When bond scission in CH3NH2* giving CH3* and NH2* on C49-TiSi2(021) terminated by Si atoms (lattice constants a < c < b) is calculated with rev-vdW-DF2 (remark: not checked against measurements), the reaction energy (each species adsorbed separately) is -1.67 eV.
When the reaction cyclo[C(CH(CH3)2)CHCH2C(CH3)CHCH]* → cymene* + H* on Ru(10-15) (cymene: p-cymene) is calculated with rev-vdW-DF2 (remark: not checked against measurements), the reaction energy (each species adsorbed separately) is -0.49 eV.
When the reaction N-H* + Hf(NMe2)4 → N-Hf(NMe2)3* + HNMe2 (Hf(NMe2)4 = tetrakis(dimethylamido)hafnium) at a full inhibitor layer of 1,2,4-triazole (bound by triazole + NH2* → C2H2N3* + NH3; 3.4 per nm²) on amorphous Si3N4 surface with 4.3 NH2 nm⁻² and 4.3 NH nm⁻² (cell footprint 1.16 nm²) is calculated with r2SCAN+rVV10 (remark: not checked against measurements; its edge-sharing tetrahedra may be unusually reactive; one patch of a glass that a learned potential made; the slab has a lower form), the reaction energy (from the separated reactants to the adsorbed products) is 0.02 eV and the reaction energy (from the separated reactants to the separated products) is -0.40 eV.
We ran ωB97M-V//r2SCAN+rVV10 on the reaction MeSO3H → O3SMe* + H* (by O-H scission; MeSO3H = methanesulfonic acid) on a-Al2O3 with a surface OH coverage of 7.2 per nm² (cell footprint 1.11 nm²) (remark: not checked against measurements; one patch of a glass that a learned potential made; the slab has a lower form) and found that its reaction energy (from the separated reactants to the adsorbed products) is -1.65 eV.